{"formula": "Ba3Te2O9", "sg": "R-3c", "case": "K on Ba's site", "xc": "r2SCAN, against HSE06's band edges", "acceptor charge transition level referenced to the VBM [eV]": 1.09, "depth ΔE of the deepest defect level from the closer of E_c and E_v [eV]": 1.09}